DFT results

## La2RhBi4 (P-4m2, No. 115), (101) facet, terminated by Bi over RhBi
r2SCAN+rVV10 results
WF: 4.39 eV

## Sc4Rh2Pd (R-3m, No. 166), (01-12) facet, terminated by 2 Sc over 2 Rh
r2SCAN meta-GGA results
WF: 2.85 eV

## L21 Ru2FeSn, (110) facet, terminated by Ru2FeSn over Ru2FeSn
r2SCAN meta-GGA results
WF: 4.47 eV

## Cu2CdSnSeS3 (Cm, No. 8), (010) facet, terminated by CuS over CuS
r2SCAN meta-GGA results
WF: 5.65 eV